{"compound": "Ta2Ga", "space_group": "P63/mmc", "method": "PET-OMat-S (machine-learned potential)", "remark": "without LO-TO splitting", "highest phonon wavenumber at q = 0 (without LO–TO splitting) [1/cm]": 223}
{"compound": "monoclinic Gd₂La₂O₃N", "space_group": "Pm, no. 6", "method": "DFT-r2SCAN", "bulk modulus K [GPa]": 140}